First-principles data

## Ce$_{2}$N$_{2}$Se (No. 164), -3% equibiaxial strain in (0001), other strain components zero
r²SCAN results
energy relative to the unstrained structure: 31.80 meV per atom
mean biaxial stress (tension positive): -9.886 GPa